The (110) surface of zinc-blende GaBi (F-43m) (13.4 Å film) was studied in PBE+D3(BJ) (remark: doubtful: it includes the strain energy of another functional's geometry), where its surface formation energy equals 0.52 J m⁻².